With PBE0, we obtain for Ba5Pb11F32 (Pm) a calculated band gap of 6.5 eV.

With a learned potential (on structures that it relaxed and DFT didn't), we obtain for tantalum carbide (TaC) (P63/mmc, hexagonal) (ion: Cu, by: interstitial, directions: 1) a migration barrier for interstitial Cu, by a learned potential of 1.84 eV.

With DFT (PBE), we obtain for lithium pertechnetate (LiTcO4) (F-43m, cubic) a calculated least direct gap of 3.75 eV.

With DFT (PBE), we obtain for Ti2CN (Fd-3m, cubic) a volume of 10 Å³/atom.